Computed values

Q: What does r²SCAN with HSE06 band edges give for a substitutional Cl impurity at the O site in AgO3Ta [#167] (in equilibrium with the phases into which the crystal would decompose) (remark: further charges may be stable)?
A: The formation energy at the VBM for charge state +1 is 1.17 eV.

Task: estimate the DFT-r2SCAN result for Sc2ZrNiIr2Al3 [Amm2].
Answer: electric field gradient (EFG) Vzz at iridium nuclei 32.2 ×10²¹ V/m², quadrupole asymmetry parameter for iridium 0.30, Ir quadrupolar coupling constant CQ (absolute value) 635 MHz and maximum iridium nuclear quadrupole resonance (NQR) frequency 322 MHz

Task: estimate the r²SCAN+SOC result for mobile holes (h⁺) in Ba2Bi2Mg [#36] (remark: The undoped crystal's own electrons and holes change the coefficient by 10 μV/K or more up to 10¹⁸ per cm³ at 600 K and up to 10¹⁹ at 900 K, and the second set's often at heavier doping and lower temperature too. Those values hang on the gap, and on giving electrons and holes the same relaxation time. r2SCAN usually makes a gap too narrow. HSE06 gives these bands a gap of 0.47 eV).
Answer: thermoelectric power (TEP) at 900 K with doping of 1e+18 per cubic centimetre 0 μV/K

Q: What does r²SCAN+rVV10 give for tin-119 Mössbauer spectra of Br5PuSn [#2]?
A: The Sn Mössbauer isomer shift with respect to CaSnO3 or SnO2 is 3.96 mm/s, the quadrupole splitting ΔEQ of Sn is 0.57 mm/s, the electric field gradient (EFG) Vzz at tin nuclei is -6.77 ×10²¹ V/m² and the quadrupole asymmetry parameter for tin is 0.28.

Task: estimate the DFT-r2SCAN result for LaPd2Au [Pmma].
Answer: Au quadrupolar coupling constant CQ (absolute value) 189 MHz and maximum gold nuclear quadrupole resonance (NQR) frequency 94.5 MHz

Q: What does r²SCAN+rVV10 give for a Nb2O5(111) [C2/c]/SiO2(110) [I-42d] junction?
A: The work of separation is 0.87 J m-2 and the interfacial dipole shift is -0.33 eV.

Q: What does DFT-r2SCAN give for Fe2Zr3 [#123] (remark: With all its spins parallel, the crystal lies 14 meV per spin above this order in r2SCAN, which is far less than in the model. So its spins don't follow the model, and none of these values can be relied on)?
A: The magnon bandwidth W is 413 meV.

Q: What does DFT-r2SCAN give for Mg4N12OP6 [#217] (at 600 K)?
A: The ω at 50% κph accumulation is 80 cm^-1 and the ω at 90% κph accumulation is 244 cm^-1.

Q: What does r²SCAN+SOC give for V5WMn6 [Cmmm]?
A: The orbital moment of W for c-axis magnetisation is 0.006 Bohr magnetons and the W orbital moment for magnetization along the a axis is 0.015 Bohr magnetons.

Task: estimate the r²SCAN+SOC result for O2SnZn [#12].
Answer: 900 K intrinsic carrier concentration 2.2e+15 per cm³

Task: estimate the DFT-HSE06 result for As6Ca3Pa2Pu [#12].
Answer: computed energy band gap 0.51 eV

Q: What does r²SCAN+rVV10 give for Ba2IrN [I-42d]?
A: The electric field gradient (EFG) Vzz at iridium nuclei is -56.7 ×10²¹ V/m² and the quadrupole asymmetry parameter for iridium is 0.00.

Task: estimate the r²SCAN+rVV10 result for Hg2IrBr8 [C2/m].
Answer: electric field gradient (EFG) Vzz at mercury nuclei -2.80 ×10²¹ V/m², quadrupole asymmetry parameter for mercury 0.75, Hg quadrupolar coupling constant CQ (absolute value) 26.2 MHz, maximum mercury nuclear quadrupole resonance (NQR) frequency 14.3 MHz, electric field gradient (EFG) Vzz at iridium nuclei -21.0 ×10²¹ V/m² and quadrupole asymmetry parameter for iridium 0.02

Task: estimate the r²SCAN+rVV10 result for HgRbTe3Y [#63].
Answer: electric field gradient (EFG) Vzz at mercury nuclei -12.5 ×10²¹ V/m², quadrupole asymmetry parameter for mercury 0.67, Hg quadrupolar coupling constant CQ (absolute value) 117 MHz and maximum mercury nuclear quadrupole resonance (NQR) frequency 62.4 MHz

Task: estimate the DFT-r2SCAN result for tin-119 Mössbauer spectra of Ba5Pt2Sn [#140].
Answer: Sn Mössbauer isomer shift with respect to CaSnO3 or SnO2 1.94 mm/s, quadrupole splitting ΔEQ of Sn 0.18 mm/s, electric field gradient (EFG) Vzz at tin nuclei -2.16 ×10²¹ V/m² and quadrupole asymmetry parameter for tin 0.00

Q: What does DFT-r2SCAN give for CoIn2Mg [#63]?
A: The stiffness constant D in the magnon dispersion E = Dq² is 556 meV Å² and the exchange stiffness constant is 2.9 pJ/m.

Q: What does DFT-r2SCAN give for the 197Au Mössbauer spectrum of V2RhAu [P4/mmm]?
A: The quadrupole splitting ΔEQ of Au is 0.06 mm/s, the electric field gradient (EFG) Vzz at gold nuclei is 0.55 ×10²¹ V/m² and the quadrupole asymmetry parameter for gold is 0.00.

Task: estimate the r²SCAN+rVV10 with HSE06 band edges result for the PrOBr(001) [P4/nmm]/BiS2(10-1) [C2/m] heterointerface (remark: 4f levels left out; this method missed its lab check).
Answer: conduction band offset ΔEc (positive if lower in BiS2) 2.52 eV

Task: estimate the r²SCAN+rVV10 result for In2S2Te2Zn [#1].
Answer: one-dimensional r.m.s. amplitude of vibration of zinc atoms at 298 K 0.124 Å, one-dimensional r.m.s. amplitude of vibration of indium atoms at 298 K 0.119 Å, one-dimensional r.m.s. amplitude of vibration of tellurium atoms at 298 K 0.115 Å and one-dimensional r.m.s. amplitude of vibration of sulfur atoms at 298 K 0.116 Å

Q: What does r²SCAN with HSE06 band edges give for a substitutional Sb impurity at the Ge site in GeNa4O4 [#2] (in the growth that favours it most)?
A: The formation energy at the VBM for charge state +1 is -2.11 eV, the formation energy at the VBM for charge state 0 is 1.13 eV and the formation energy at the VBM for charge state -1 is 4.54 eV.

Q: What does DFT-r2SCAN give for CrMnFeGe [I-4m2]?
A: The V/N is 13.5 Å3/atom.

Task: estimate the DFT-r2SCAN result for BiCsF6K [#163].
Answer: computed energy band gap 0.68 eV

Task: estimate the DFT-r2SCAN result for AuSi2Ti [#63].
Answer: Au quadrupolar coupling constant CQ (absolute value) 224 MHz and maximum gold nuclear quadrupole resonance (NQR) frequency 115 MHz

Q: What does DFT-r2SCAN give for CrRh4IrGa2 [P4/mmm]?
A: The electric field gradient (EFG) Vzz at iridium nuclei is -11.0 ×10²¹ V/m², the quadrupole asymmetry parameter for iridium is 0.00, the Ir quadrupolar coupling constant CQ (absolute value) is 217 MHz and the maximum iridium nuclear quadrupole resonance (NQR) frequency is 109 MHz.